Computed values

Ag6GeO4(SO4) [I4_1/amd]
functional: r2SCAN, for the best-conducting or the mean polarisation
photon energy at which transitions between bands give an ε2 of 1 for the best-conducting or the mean polarisation: 1.30 eV

CaHfZrN3 [P3m1]
functional: r2SCAN, for the best-conducting or the mean polarisation
photon energy at which transitions between bands give an ε2 of 1 for the best-conducting or the mean polarisation: 0.69 eV
energy of the lowest plasmon for the best-conducting or the mean polarisation: 1.92 eV

Mg4Ti2O3N3 [P-3m1]
functional: r2SCAN, for the best-conducting or the mean polarisation
photon energy at which transitions between bands give an ε2 of 1 for the best-conducting or the mean polarisation: 0.90 eV

NaSc2S3 [P-3m1]
functional: r2SCAN+rVV10, for the best-conducting or the mean polarisation
photon energy at which transitions between bands give an ε2 of 1 for the best-conducting or the mean polarisation: 1.06 eV
energy of the lowest plasmon for the best-conducting or the mean polarisation: 1.70 eV

Mg13GeO12 [R-3m]
functional: r2SCAN, for the best-conducting or the mean polarisation
photon energy at which transitions between bands give an ε2 of 1 for the best-conducting or the mean polarisation: 1.79 eV
energy of the lowest plasmon for the best-conducting or the mean polarisation: 1.69 eV

Al5SiP4 [R3m]
functional: r2SCAN, for the best-conducting or the mean polarisation
photon energy at which transitions between bands give an ε2 of 1 for the best-conducting or the mean polarisation: 0.66 eV

Ca4NdO5 [I4/m]
functional: r2SCAN, for the best-conducting or the mean polarisation
photon energy at which transitions between bands give an ε2 of 1 for the best-conducting or the mean polarisation: 5.16 eV
energy of the lowest plasmon for the best-conducting or the mean polarisation: 2.05 eV

Hf3C2N [P-3m1]
functional: r2SCAN, for the best-conducting or the mean polarisation
photon energy at which transitions between bands give an ε2 of 1 for the best-conducting or the mean polarisation: 0.58 eV

YSc2ON2 [P3m1]
functional: r2SCAN, for the best-conducting or the mean polarisation
photon energy at which transitions between bands give an ε2 of 1 for the best-conducting or the mean polarisation: 0.40 eV
energy of the lowest plasmon for the best-conducting or the mean polarisation: 2.14 eV

TaS2 [P63mc]
functional: r2SCAN, for the best-conducting or the mean polarisation
photon energy at which transitions between bands give an ε2 of 1 for the best-conducting or the mean polarisation: 1.92 eV
energy of the lowest plasmon for the best-conducting or the mean polarisation: 1.14 eV

La5Bi2O12 [C2/m]
functional: r2SCAN, for the best-conducting or the mean polarisation
photon energy at which transitions between bands give an ε2 of 1 for the best-conducting or the mean polarisation: 2.75 eV
energy of the lowest plasmon for the best-conducting or the mean polarisation: 0.98 eV

Ba2BiF2 [I4/mmm]
functional: r2SCAN+rVV10, for the best-conducting or the mean polarisation
photon energy at which transitions between bands give an ε2 of 1 for the best-conducting or the mean polarisation: 3.49 eV
energy of the lowest plasmon for the best-conducting or the mean polarisation: 2.16 eV

Ca5As3 [P6_3/mcm]
functional: r2SCAN, for the best-conducting or the mean polarisation
photon energy at which transitions between bands give an ε2 of 1 for the best-conducting or the mean polarisation: 0.97 eV

Mg2Ti2WN5 [P6_3/mmc]
functional: r2SCAN, for the best-conducting or the mean polarisation
photon energy at which transitions between bands give an ε2 of 1 for the best-conducting or the mean polarisation: 0.46 eV

Lu2Sc3O7 [C2/m]
functional: r2SCAN, for the best-conducting or the mean polarisation
photon energy at which transitions between bands give an ε2 of 1 for the best-conducting or the mean polarisation: 5.54 eV
energy of the lowest plasmon for the best-conducting or the mean polarisation: 1.81 eV

BiScSe2 [R-3m]
functional: r2SCAN+rVV10, for the best-conducting or the mean polarisation
photon energy at which transitions between bands give an ε2 of 1 for the best-conducting or the mean polarisation: 1.22 eV
energy of the lowest plasmon for the best-conducting or the mean polarisation: 1.37 eV